Compound & Space group & System & Functional & Remark & Result \\
\hline
dissociation of adsorbed CH3CH(CH3)OH into adsorbed CH3CH(CH2)OH and H on Cl-precovered Rh(111) (6.0 Cl atoms per nm²) & - & cell cross-section 1.01 nm^2 & optB88-vdW//rev-vdW-DF2 & the same calculation in rev-vdW-DF2 missed its lab check on clean surfaces' barriers; any barrier to entering the layer is left out & energy of the activated complex relative to the reactant in the gas phase -0.08 eV \\
the aqueous cleavage of the Si-Si bond of SiF2-Si on an edge of a ten-atom cage cut from silicon and capped with H, as on a (100) face (a cluster model of silicon) by water (helped by H3PO4) & - & 3 further explicit waters, etchant at 1 mol/L, an alternative to the lowest path found, associative path & ωB97M-V/C-PCM//B3LYP-D4 & this method missed its lab check & overall free-energy barrier ΔG‡ (25 °C, largest climb from the reactants or any earlier minimum) 95.6 kJ mol⁻¹ \\
monoclinic ZrO2 & P21/c & Cl on O's site next to F on O's site, charge -1, spin 1/2, on the O site with 3 Zr at a mean 2.09 Å and the O site with 3 Zr at a mean 2.09 Å, about C1 symmetry, nucleus: Zr with 5 O at 2.11 to 2.27 Å, 1 F at 2.35 Å and 1 Cl at 2.41 Å, 4.52 Å from the atom with the most spin & PBEsol on HSE06 geometries & hardly checked against measurements for such a metal; this charge is never the stable one; the orbital term is left out, and may be large; the isotropic part lacks core polarization & b(⁹¹Zr) (axial hf coupling, A∥ = a + 2b) 0.55 MHz \\
elementary step SiCl2* → SiCl* + Cl* on the Si termination of Mo3Si(110) at 11.8 nm⁻² O precoverage & - & cell cross-section 1.35 nm^2 & harmonic transition-state theory on RPBE//rev-vdW-DF2 & the surface itself rearranges; the layer rearranges into a higher form than its reference, and a lower one may exist; the layer has a lower arrangement that the search missed; the saddle has no imaginary mode on a rigid slab & log10 of the forward rate constant in s⁻¹ at 200 °C 5.7; log10 of the forward rate constant in s⁻¹ at 300 °C 6.8; log10 of the forward rate constant in s⁻¹ at 400 °C 7.6 \\
monoclinic HfO2(-111) fluorinated to 18.3 F atoms/nm² & - & C atom (bonded to 2 O and C) of intact adsorbed EtCOOH, surface concentration Γ = 0.76 nm⁻² & r2SCAN on r2SCAN+rVV10 geometries & the surface is metastable, as it has a lower form; a bond of the surface opens & ground-state partial charge on C from Bader analysis 1.55 e \\
bare GaAs(110) & - & surface As atom (bonded to 3 Ga, and to Ga of the adsorbate; 0.2 Å below the adsorbate-free surface's top heavy atom; one of 2 alike) beside reacted GaEt3 (split into C4H10Ga (on As) and C2H5 (on Ga)), coverage 0.74 per nm² & PBEsol ΔSCF on r2SCAN+rVV10 geometries & its lab check passed, but had no case like this; its calibration, in a metal, may not carry over; other products may be lower & As 3d5/2 BE (vs. E_vac of the adsorbate-free surface, one-point calibration to experiment) 45.74 eV \\
1T-PtSe2 (monolayer, free-standing), defect: Y adatom & - & - & DFT-HSE06 & such values missed their lab check & double donor level (+2/+1) above Ev -0.25 eV; double donor level (+2/+1) below Ec 2.23 eV; (+2/+1) charge transition level relative to the vacuum level -6.39 eV \\
amorphous oxide of Ga and Zn in the atomic ratio 5:1 & - & O atom (bonded to 2 Ga and 1 Zn; 3.16 Å from the defect) at interstitial H (charge +1; as a hydroxyl; nearest metals Ga at 2.4 Å, Ga at 2.4 Å, Ga at 2.5 Å, Ga at 2.9 Å and Zn at 3.1 Å) & LAK on r2SCAN geometries & such values missed their lab check; a learned potential made the glass & C_Q(¹⁷O) 5.12 MHz \\
cubic Mo & Im-3m & cleavage along a (100) plane doped with Te at Mo sites, Te areal density 2.52 nm⁻², i.e. 1 per 4 in-plane primitive cells, uncharged cell, interlayer spacing 1.58 Å at the cut & DFT-r2SCAN & r2SCAN probably overstates the clean faces' magnetism & traction at a rigid opening displacement of 0.25 Å 26.5 GPa; traction at a rigid opening displacement of 0.45 Å 33.8 GPa; traction at a rigid opening displacement of 0.59 Å 34.9 GPa; traction at a rigid opening displacement of 0.65 Å 34.8 GPa; traction at a rigid opening displacement of 0.9 Å 32.0 GPa; traction at a rigid opening displacement of 1.4 Å 22.9 GPa \\
otherwise H-covered 4H-SiC(000-1) with bilayer steps & - & reaction SiF4(g) → SiF3* + F* (dissociative adsorption; SiF3 goes to the Si atom and F to the C atom) at an atom of a step's edge and the lower terrace's nearest (bare Si and bare C), 2.62 nm² cell & r2SCAN+rVV10 & - & transition-state interatomic distance of the Si–Si bond made in the reaction 2.50 Å; TS distance between the F and C atoms that become bonded 2.29 Å; TS bond length of the Si–F bond that is cleaved 1.71 Å; lower bound on the magnitude of the imaginary frequency at the transition state 288 1/cm \\
amorphous In-Ga-Zn oxide (In:Ga:Zn = 5:1:3) & - & Zn atom (neighbours O at 1.93, 1.96, 2.02 and 2.07 Å; nearest metal Zn at 3.00 Å; 3.52 Å from the defect) at interstitial H (charge +1; as a hydroxyl; nearest metals Zn at 2.4 Å, Ga at 2.4 Å, In at 2.4 Å, In at 2.5 Å and Zn at 2.6 Å) & HSE06 ΔSCF on r2SCAN geometries & not checked against measurements; a learned potential made the glass; without the cell's charged background, about 0.2 eV higher per unit of positive charge & Zn 2p XPS binding energy shift vs. the mean over Zn atoms in the defect-free film 0.22 eV \\
cubic CaF2 & Fm-3m & selenium-on-fluorine substitution & DFT-r2SCAN & - & local magnetic moment on the Se atom in charge state +2, within its PAW sphere 0.48 μ_B; local magnetic moment on the Se atom in charge state 0, within its PAW sphere 0.51 μ_B \\
a-InGaZnO4 obtained at a quenching rate of 270 K ps⁻¹ & - & O atom (bonded to 2 In, 1 Ga and 1 Zn; 2.72 Å from the defect) at two interstitial H from a split H2 (charge 0; as one H on metal and a hydroxyl; the metals nearest to either H are Zn at 1.7 Å, In at 2.1 Å, Zn at 2.5 Å, Zn at 2.5 Å and In at 2.7 Å) & DFT-r2SCAN & not checked against measurements; a learned potential made the glass; with the core hole its sign may differ & ΔEB(O 1s, initial state) with respect to the pristine-film O average -0.28 eV; change in the atom's initial-state O 1s binding energy on introducing the defect -0.14 eV \\
F_O in amorphous In-Ga-Zn-O (In:Ga:Zn = 1:3:2) & - & 3-fold O site, pre-defect distances 1.84/1.85 Å to Ga and 1.99 Å to Zn & HSE06 (relaxed in HSE06) & a learned potential made the glass; not checked against measurements; one site in one model; one of its charges may have a lower form; the ion has left its site, so it's more like an interstitial near a neutral vacancy; it settled at another place or with other bonds & transition level (+1/−1) below Ec -0.38 eV \\
isolated Y adatom on single-layer WSe2 & - & - & rev-vdW-DF2 & the same calculation in r2SCAN+rVV10 missed its lab check on metal adatoms; a closer site of lower spin may have been missed & adsorption energy relative to the free atom (negative = bound) -1.613 eV \\
aqueous conversion of [Sc(NO3)(OH)(H2O)4]⁺ (distorted pentagonal bipyramidal, singlet, ligand bound by 2 O) to [Sc(NO3)(OH)(H2O)5]⁺ (dodecahedral, singlet, ligand bound by 2 O) & - & balanced by liquid water; ligand, in any protonation state: nitrate & PBE0-D3(BJ)/SMD//B3LYP-D4 with no outer waters & not checked against measurements & standard ΔG at 25 °C 21.5 kJ mol⁻¹ \\
polar o-Hf0.5Zr0.5O2 co-doped with cation-site Al (6.25%) and anion-site F (3.12%) & - & σ = 0, Hf15Zr15Al2O62F2 SQS (one configuration), homogeneous P reversal through P4_2/nmc & r2SCAN+rVV10 & not checked against measurements; the tetragonal structure is distorted & energy barrier for polarization reversal 58.8 meV per formula unit; relative energy of the reversed state (initial state = 0, dopants not redistributed) 24.4 meV per formula unit; Ps = ΔP/2 along the c axis 47.5 μC/cm² \\
amorphous Si2N2O & - & reaction Si-N + CH3OH → Si-OCH3 + H-N of one molecule with one Si-N bond, at one 1.72 Å bond picked as typical, with the attacked Si bonded to 4 N, and the leaving N to 3 Si at angles of 118° and 128° to the bond & rev-vdW-DF2 on r2SCAN+rVV10 geometries & not checked against measurements; a learned potential made the glass & E(pre-reaction complex) − E(empty glass) − E(free molecule) 2.73 eV \\
bare InAs(110) & - & band of the As-Si stretch of Si bonded to As and three C (one mode per cell) at the reacting site after the step SiMe3(NMe2) → SiMe3* + NMe2*, 1.6 nm² cell & DFT-PBEsol & the product may have lower forms & harmonic vibrational wavenumber ν̃ 330 1/cm \\
Ru(0001) with no preadsorbed species & - & band of the twist of CH2 bonded to three Ru (mixed with the antisymmetric Ru-C stretch of CH2 bonded to three Ru; one mode per cell) at the reacting site after the step Me* → CH2* + H* (earlier: Me is adsorbed alone), supercell cross-section 1.0 nm² & r2SCAN+rVV10 & such values missed their lab check in r2SCAN+rVV10; the product may have lower forms & harmonic vibrational wavenumber ν̃ 423 1/cm \\
CHNH2* → CNH2* + H* step on Al-terminated D0₂₃-ZrAl3(110) & - & - & harmonic transition-state theory on rev-vdW-DF2 & this method missed its lab check on barriers & log10 of the forward rate constant in s⁻¹ at 200 °C 5.4; log10 of the forward rate constant in s⁻¹ at 300 °C 6.7; log10 of the forward rate constant in s⁻¹ at 400 °C 7.7; lg(k_rev/s⁻¹) at 300 °C, site-normalised, unit coverages 6.7 \\
gaseous AsMe2(NEt2)⁺ & - & doublet, cation of: (diethylamino)dimethylarsine & ωB97X-D3(BJ) & - & arsenic–carbon distance (centre to ligand) 1.930 Å; As–N distance 1.820 Å; C–As–C angle 104 degrees; angle C-As-N 103 degrees \\
HfZrO4 & Pc & Co on Hf's site, polar orthorhombic phase, Hf and Zr in alternate (001) planes, charge -3, spin 1, about C1 symmetry, nucleus: Hf with 8 O at 2.03 to 2.88 Å, 4.7 Å from the atom with the most spin & DFT-HSE06 & hardly checked against measurements for such a metal; the isotropic part lacks core polarization & isotropic component of the ¹⁷⁷Hf hyperfine tensor -0.71 MHz; ¹⁷⁷Hf anisotropic hyperfine parameter b (A∥ = a + 2b) 0.04 MHz \\
cation-codoped polar orthorhombic Hf0.5Zr0.5O2 containing Ga (6.25% of cation sites) and P (6.25% of cation sites) & - & fully relaxed, single Hf14Zr14Ga2P2O64 SQS & DFT (LDA) & not checked against measurements & a-axis lattice constant 5.209 Å; unit-cell edge b 4.972 Å; c 5.030 Å \\